## reaction Rh(cod)(Cp)* → Rh(cyclo[CCH2CH2CHCHCH2CH2CH])(Cp)* + H* on Rh(211) precovered with 7.9 O per nm², 1.78 nm² cell, cod: 1,5-cyclooctadiene
r2SCAN+rVV10//rev-vdW-DF2 results
remark: the same calculation in rev-vdW-DF2 missed its lab check on clean surfaces' barriers; the surface itself rearranges; the layer rearranges into a higher form than its reference, and a lower one may exist; an adsorbate's ring lies on the surface, and has nearly left its metal; the barrier may be too high, as the path starts above the reactants' lowest state; the slab's lower magnetic state isn't used
activation energy from the adsorbed reactant: 1.01 eV

## the reaction MoO2I2* → MoO2I* + I* on Mo(321) precovered with 5.4 I per nm², 1.11 nm² cell
RPBE//rev-vdW-DF2 results
remark: the layer rearranges into a higher form than its reference, and a lower one may exist; the saddle has no imaginary mode on a rigid slab
activation energy from the adsorbed reactant: 1.40 eV

## scission of SiH$_{3}$N(CH$_{3}$)$_{2}$* into N(CH$_{3}$)$_{2}$* and SiH$_{3}$* on Si-terminated MoSi$_{2}$ (112) in its tetragonal form, precovered with 5.6 I atoms per nm², periodic surface cell of 1.24 square nanometres
rev-vdW-DF2 results
remark: this method missed its lab check on clean surfaces' barriers; the surface itself rearranges; the layer rearranges into a higher form than its reference, and a lower one may exist; the search may have missed a lower arrangement of the layer
activation energy from the adsorbed reactant: 1.29 eV
E$_{TS}$ − E(gas-phase reactant): 0.90 eV
ΔE$_{a}$,app (covered − clean), with gas-phase reference states: 1.74 eV

## CH$_{3}$CH$_{2}$CH(ads) → CH$_{3}$CH$_{2}$C(ads) + H(ads) on Al/Cu-terminated η2-CuAl(001) in the b < c < a axis setting
rev-vdW-DF2 results
remark: this method missed its lab check
activation energy from the adsorbed reactant: 1.63 eV

## fragmentation of surface-bound Al(CH$_{3}$)$_{3}$ into Al(CH$_{3}$)$_{2}$ and CH$_{3}$ adsorbates on Al-terminated RuAl(100) after preadsorption of 13.0 × 10¹⁴ F atoms/cm², periodic surface cell of 1.07 square nanometres
r2SCAN+rVV10//rev-vdW-DF2 results
remark: the same calculation in rev-vdW-DF2 missed its lab check on clean surfaces' barriers; the surface itself rearranges; the layer rearranges into a higher form than its reference, and a lower one may exist; an earlier saddle may be higher
activation energy from the adsorbed reactant: 0.20 eV
reverse barrier referenced to the products adsorbed separately: 1.20 eV

## the reaction Al(CH3)3Cl* → Al(CH3)3* + Cl* on Al-terminated NiAl(100)
RPBE//rev-vdW-DF2 results
remark: a bond is so stretched that an adsorbate may be little more than its pieces
activation energy from the adsorbed reactant: 0.00 eV

## reaction Al(N(CH3)2)Br2* → Al(N(CH3)2)Br* + Br* on Al-terminated D023-ZrAl3(110)
RPBE//rev-vdW-DF2 results
activation energy from the adsorbed reactant: 0.05 eV
E$_{TS}$ − E(gas-phase reactant): -1.47 eV

## the reaction Co(CO)3(NO)* → Co(CO)2(NO)* + CO* on Si-terminated CoSi2(111) precovered with 5.4 CH3 per nm², 1.12 nm² cell
RPBE//rev-vdW-DF2 results
remark: the surface itself rearranges; the reactant is unbound in this method, so this means little
activation energy from the adsorbed reactant: 0.87 eV

## H elimination from adsorbed Ru(dmbd)(CO)$_{3}$, Ru(dmbd)(CO)$_{3}$* → Ru(CH$_{3}$C(CH)C(CH$_{2}$)CH$_{3}$)(CO)$_{3}$* + H*, on Ru(0001) at a NH precoverage of 3.8 nm⁻², 1.59 nm² cell, dmbd: 2,3-dimethylbutadiene
optB88-vdW//rev-vdW-DF2 results
remark: the same calculation in rev-vdW-DF2 missed its lab check on clean surfaces' barriers; a ligand is bound by another atom than usual; DFT didn't follow the whole path
activation energy from the adsorbed reactant: 0.71 eV

## N$_{2}$* dissociation to 2 N* on Ir(100)
r2SCAN+rVV10//rev-vdW-DF2 results
remark: the same calculation in rev-vdW-DF2 missed its lab check
activation energy from the adsorbed reactant: 1.22 eV
E$_{TS}$ − E(gas-phase reactant): 0.40 eV

## dissociation of adsorbed SiH$_{3}$Cl into adsorbed SiH$_{3}$ and adsorbed Cl on Ni-terminated δ-Ni$_{2}$Si(100), axes ordered b < a < c, at a CH$_{2}$CHCH$_{2}$ precoverage of 2.9 nm⁻², periodic surface cell of 1.05 square nanometres
rev-vdW-DF2 results
remark: this method missed its lab check on clean surfaces' barriers; the layer rearranges into a higher form than its reference, and a lower one may exist; the barrier may be too high, as the path starts above the reactants' lowest state; the barrier may be too low, as DFT didn't follow the whole path
activation energy from the adsorbed reactant: 0.90 eV
reverse barrier referenced to the products adsorbed separately: 1.17 eV

## the reaction Cu(dmap)2* → Cu(dmap)* + dmap* on Al-terminated θ-CuAl2(001), dmap: 1-dimethylamino-2-propoxide
optB88-vdW//rev-vdW-DF2 results
remark: the same calculation in rev-vdW-DF2 missed its lab check; a bond is so stretched that an adsorbate may be little more than its pieces
activation energy from the adsorbed reactant: 0.15 eV